DFT results

- Nb2AuC (space group P63/mmc, No. 194), (11-20) biaxial strain, ε_∥ = +3%, ε_⊥ = 0: GGA-PBEsol density of states within about 0.2 eV of the Fermi level 0.541 states/eV per atom, energy relative to the unstrained cell 36.14 meV/atom, mean in-plane stress, positive in tension 12.46 GPa
- In2Au4SbP (space group I4/mmm): SCAN+rVV10 (remark: doubtful) density of states within about 0.2 eV of the Fermi level 0.421 states/eV per atom